SevenNet-0 (machine-learned potential) gives PtZnAg2 (P-6m2) a polycrystalline shear modulus in the Voigt-Reuss-Hill approximation of 24.84 GPa, an aggregate Young's modulus Y (VRH) of 69.69 GPa, a stiffness matrix element C11 of 178.9 GPa, a stiffness matrix element C12 of 125.2 GPa, a stiffness matrix element C13 of 87.32 GPa and a stiffness matrix element C33 of 140.4 GPa.
PBEsol gives LiCsS (P4/nmm) a polycrystalline shear modulus in the Voigt-Reuss-Hill approximation of 15.15 GPa, an aggregate Young's modulus Y (VRH) of 37.13 GPa, a stiffness matrix element C11 of 47.23 GPa, a stiffness matrix element C12 of 12.04 GPa and a stiffness matrix element C13 of 15.90 GPa.
PET-OMat-S (machine-learned potential) gives Ga₃Mg₆Si₂Ge (C2) a polycrystalline shear modulus in the Voigt-Reuss-Hill approximation of 23.69 GPa, an aggregate Young's modulus Y (VRH) of 61.96 GPa, a max. Γ phonon freq. (computed cell) of 313.9 cm-1, an enthalpy of mixing ΔH_mix from the Amm2 end members Mg₂GaSi and Mg₂GaGe of 0.806 meV per atom, a Voigt-Reuss-Hill Poisson ratio ν_VRH of 0.307 and a polycrystalline longitudinal elastic wave velocity vl of 5.014 km s⁻¹.
SevenNet-0 (machine-learned potential) gives Al₄V₄Nb₃Ta (Pmm2) (remark: doubtful: it relaxed to a cell whose proportions differ from the given one's by over 8%) a polycrystalline shear modulus in the Voigt-Reuss-Hill approximation of 51.08 GPa, an aggregate Young's modulus Y (VRH) of 136.8 GPa, a max. Γ phonon freq. (computed cell) of 394.2 cm-1, an enthalpy of mixing ΔH_mix from the Imma end members TaVAl and NbVAl of 0.569 meV per atom, a Voigt-Reuss-Hill Poisson ratio ν_VRH of 0.339 and a polycrystalline longitudinal elastic wave velocity vl of 5.575 km s⁻¹.
MACE-MPA-0 (machine-learned potential) predicts that In₃AuNi₂ (Cmmm) has a polycrystalline shear modulus in the Voigt-Reuss-Hill approximation of 38.05 GPa, an aggregate Young's modulus Y (VRH) of 99.70 GPa, a Voigt-Reuss-Hill Poisson ratio ν_VRH of 0.310, a polycrystalline longitudinal elastic wave velocity vl of 3.836 km s⁻¹, an aggregate shear-wave velocity VS of 2.012 km s⁻¹ and a Debye temperature from elastic constants of 249.3 K.
PET-OMat-S (machine-learned potential) predicts that Al₃Rh₂Nb (P4/mmm) has a polycrystalline shear modulus in the Voigt-Reuss-Hill approximation of 85.88 GPa, an aggregate Young's modulus Y (VRH) of 220.0 GPa, a stiffness matrix element C11 of 290.0 GPa, a stiffness matrix element C12 of 94.56 GPa, a stiffness matrix element C13 of 127.5 GPa and a stiffness matrix element C33 of 230.2 GPa.
SevenNet-l3i5 (machine-learned potential) gives Fe₂Ni₃Co (P2/m) a polycrystalline shear modulus in the Voigt-Reuss-Hill approximation of 77.31 GPa, an aggregate Young's modulus Y (VRH) of 205.6 GPa, a Voigt-Reuss-Hill Poisson ratio ν_VRH of 0.330, a polycrystalline longitudinal elastic wave velocity vl of 5.970 km s⁻¹, an aggregate shear-wave velocity VS of 3.007 km s⁻¹ and a Debye temperature from elastic constants of 448.4 K.
EAM (force field) predicts that Ni3Pb (P63/mmc) (remark: doubtful: it relaxed to a cell whose proportions differ from the given one's by over 8%) has a polycrystalline shear modulus in the Voigt-Reuss-Hill approximation of 13.95 GPa, an aggregate Young's modulus Y (VRH) of 39.88 GPa, a stiffness matrix element C11 of 94.20 GPa, a stiffness matrix element C12 of 89.23 GPa, a stiffness matrix element C13 of 85.32 GPa and a stiffness matrix element C33 of 175.1 GPa.
r2SCAN predicts that BiCaN (Pmmn) has a polycrystalline shear modulus in the Voigt-Reuss-Hill approximation of 19.25 GPa, an aggregate Young's modulus Y (VRH) of 51.51 GPa, a Voigt-Reuss-Hill Poisson ratio ν_VRH of 0.338, a polycrystalline longitudinal elastic wave velocity vl of 3.432 km s⁻¹, an aggregate shear-wave velocity VS of 1.698 km s⁻¹ and a Debye temperature from elastic constants of 203.1 K.
PET-OMAD-S (machine-learned potential) gives Al₃ZnY₂ (P6₃/mmc) a polycrystalline shear modulus in the Voigt-Reuss-Hill approximation of 47.85 GPa, an aggregate Young's modulus Y (VRH) of 117.5 GPa, a stiffness matrix element C11 of 143.7 GPa, a stiffness matrix element C12 of 34.02 GPa, a stiffness matrix element C13 of 42.63 GPa and a stiffness matrix element C33 of 122.5 GPa.
BEEF-vdW gives Al₂GaAs₂Sb (Imm2) a polycrystalline shear modulus in the Voigt-Reuss-Hill approximation of 35.81 GPa, an aggregate Young's modulus Y (VRH) of 88.87 GPa, a Voigt-Reuss-Hill Poisson ratio ν_VRH of 0.241, a Vickers hardness (empirical model) of 5.408 GPa and a polycrystalline longitudinal elastic wave velocity vl of 4.981 km s⁻¹.
MACE-MPA-0 (machine-learned potential) predicts that PbSn₂Zn₃Co₆ (Immm) has a polycrystalline shear modulus in the Voigt-Reuss-Hill approximation of 52.54 GPa, an aggregate Young's modulus Y (VRH) of 140.3 GPa, a max. Γ phonon freq. (computed cell) of 214.1 cm-1, an enthalpy of mixing ΔH_mix from the Fm3̄m end members Co₂ZnSn and Co₂ZnPb of -0.155 meV per atom, a Voigt-Reuss-Hill Poisson ratio ν_VRH of 0.335 and a polycrystalline longitudinal elastic wave velocity vl of 4.593 km s⁻¹.